Calculated properties

Within r²SCAN molecular dynamics, the recoil ejection of MoCl from the surface of surface obtained by adding 7.2 Cl atoms per nm² to bare Mo(110) (kick along the outward normal to the group MoCl as a whole with ligands that it shared with its neighbours, which has 10 Mo-Mo, 1 Mo-Cl and 2 Cl-Mo bonds to the surface and whose Mo lies 1.90 Å below the highest atom, 0.84 nm² cell at 0 K, one trajectory after a recoil of 10.42 eV) is found to have a normal component of the MoCl kinetic energy after 148.44 fs of 1.08 eV, a normal component of the MoCl kinetic energy after 197.56 fs of 0.57 eV and a normal component of the MoCl kinetic energy after 255.61 fs of 0.35 eV. An In atom (bonded to 6 O; 3.48 Å from the defect) at interstitial H (charge -1; as a hydroxyl; nearest metals Ga at 2.6 Å, Ga at 2.6 Å, Ga at 2.8 Å, Ga at 3.4 Å and Zn at 3.4 Å) in amorphous In-Ga-Zn oxide (In:Ga:Zn = 2:3:1) was studied in LAK on r²SCAN geometries (remark: such values missed their lab check, which had only other elements; a learned potential made the glass; it may ionize in a larger cell; metals trap two of the electrons, and in HSE06 such forms are almost never as stable as charge +1), where its ¹¹⁵In quadrupolar coupling constant C_Q equals 205 MHz. The point defect Ti_Al in aluminium nitride (charge -1, spin 1, about C3v symmetry, nucleus: Al with 4 N at 1.83 to 1.90 Å, 3.15 Å from the atom with the most spin, mean of 6 alike) was studied in r²SCAN on HSE06 geometries (remark: the isotropic part lacks core polarization), where its isotropic component of the aluminum-27 hyperfine interaction equals 9.94 MHz and its ²⁷Al anisotropic hyperfine constant b (A∥ = a + 2b) equals 0.65 MHz. An O atom (neighbours Ga at 1.88 Å (which has 4 O), Zn at 1.94 Å (4 O), Zn at 2.00 Å (4 O), Zn at 2.01 Å (4 O)) in amorphous ternary oxide containing gallium and zinc in a mole ratio of 1 to 5 (defect-free, quenched sample 7, 1 eV broadening, energy scale calibrated to ZnO's measured peak) was studied in r²SCAN with a full core hole (remark: not checked against measurements; a learned potential made the glass), where its X-ray absorption cross section at the single peak of the oxygen K edge equals 1.40 Mb. The Mg_Si–Sc_Si center in 4H-carborundum (P6_3mc, No. 186) (4H polytype, charge 0, spin 3/2, on the hexagonal site of Si and the quasi-cubic site of Si, about Cs symmetry, nucleus: C with 2 Si at 1.82 Å, 1 Mg at 2.08 Å and 1 Sc at 2.10 Å, with the most spin) was studied in HSE (remark: the ground state is unsure), where its isotropic ¹³C hyperfine coupling constant equals 14.2 MHz, its ¹³C anisotropic hyperfine parameter b (A∥ = a + 2b) equals 17.9 MHz, its site spin magnetisation (Voronoi-cell integration) equals 0.618 electrons, its s-projected spin magnetization within the atom's PAW sphere equals 0.017 electrons and its atomic p spin population ρp (PAW sphere) equals 0.325 electrons. Within HSE06 on r²SCAN geometries, an In atom (bonded to 6 O; to 5 O without the defect; 3.71 Å from the defect) at an O vacancy holding one H (charge -1; as H on metal; the missing O was bonded to 2 In and 2 Zn; nearest metals Zn at 1.7 Å, In at 1.9 Å, Zn at 2.2 Å, In at 2.4 Å and Zn at 3.3 Å) in a-In–Ga–Zn–O with cation ratio In:Ga:Zn = 3:1:1 (remark: such values missed their lab check, which had only other elements; a learned potential made the glass; it may ionize in a larger cell; metals trap two of the electrons, and in HSE06 such forms are almost never as stable as charge +1) is found to have a ¹¹⁵In quadrupolar coupling constant C_Q of 327 MHz. Within r²SCAN+rVV10, the etch step (*N)(*O)2Si(OH) + H2O(g) → (*O)2Si(OH)2 + *NH (H2O breaking the Si-N back bond) on amorphous Si2N2O with surface concentrations [NH2] = 1.7 nm⁻², [OH] = 3.4 nm⁻² and [NH] = 3.4 nm⁻² (at the Si that starts bonded to O at 1.62, O at 1.63, O at 1.63 and N at 1.71 Å, whose 1.71 Å bond breaks, 1.18 nm² cell) (remark: not checked against measurements; its edge-sharing tetrahedra may be unusually reactive; one patch of a glass that a learned potential made; one site of one small amorphous model; the surface is metastable, as it has a lower form) is found to have a reaction energy from separated reactants to product of -0.32 eV. The reaction Ge-H* + ZrCl4 → Ge-ZrCl3* + HCl (ligand exchange on a hydrogen-ended surface) on Ge(100)-(2×1)-H with singly H-terminated dimer atoms (1.28 nm² cell) was studied in r²SCAN+rVV10, where its R(H-Cl) in the transition-state geometry, new bond equals 1.40 angstrom, its R(Zr-Ge) in the transition-state geometry, new bond equals 2.81 angstrom, its TS bond length of the Ge–H bond that is cleaved equals 2.12 angstrom, its TS bond length of the Zr–Cl bond that is cleaved equals 2.75 angstrom and its lower bound on the imaginary vibrational wavenumber of the transition state equals 194 1/cm. An O atom (bonded to 1 In and 3 Zn; 3.04 Å from the defect) at an O vacancy holding one H (charge -1; as H on metal; the missing O was bonded to 4 Zn; nearest metals Zn at 1.6 Å, Zn at 1.6 Å, Zn at 1.8 Å, Zn at 2.1 Å and Zn at 3.3 Å) in amorphous ternary oxide containing indium and zinc in a mole ratio of 1 to 2 was studied in r²SCAN (remark: such values missed their lab check; a learned potential made the glass; it may ionize in a larger cell; metals trap two of the electrons, and in HSE06 such forms are almost never as stable as charge +1), where its C_Q (e²qQ/h) of ¹⁷O equals 1.79 MHz and its electric-field-gradient (EFG) asymmetry η equals 0.60. a shorted capacitor of tetragonal (P4mm) PbZr0.5Ti0.5O3 (001) between Cu(001) electrodes (16 cation planes thick, ending in (Zr,Ti)O2 below and PbO above, ordered alloy, fcc Cu strained to fit the film, single domain, at the bottom electrode) was studied in PBEsol with a finer k-mesh on r²SCAN+rVV10 geometries (remark: the same calculation in r2SCAN+rVV10 missed its lab check; an interface reacted; a band edge may be pinned at the Fermi level; includes any change in the interface's bonding), where its electron barrier with polarization pointing away from the electrode minus that with it pointing toward the electrode equals 1.01 eV. The O_F–O_F center in calcium difluoride (Fm-3m, No. 225) (charge +1, D2h symmetry, local vibrational mode: the 2nd highest of 2) was studied in HSE06 at r²SCAN's lattice (remark: may lie within the host's longitudinal optical band), where its ω_harm equals 456 1/cm. The Nb_Hf–Si_Hf center in monoclinic hafnium(IV) oxide (P2_1/c, No. 14) (net spin 1 μB at charge -2 and 2 μB at charge -3) was studied in DD-r²SCAN (remark: may be a broken-symmetry spin state; the pair isn't bound at some charges; such values missed their lab check), where its reorganization energy in charge state -2, from the optimized geometry of charge state -3 equals 1.22 eV, its S (q = -2, from the q = -3 geometry) equals 22, its effective mode energy in charge state -2, one-dimensional -2/-3 configuration coordinate equals 50 meV, its reorganization energy in charge state -3, from the optimized geometry of charge state -2 equals 1.05 eV, its S (q = -3, from the q = -2 geometry) equals 20 and its effective mode energy in charge state -3, one-dimensional -2/-3 configuration coordinate equals 46 meV.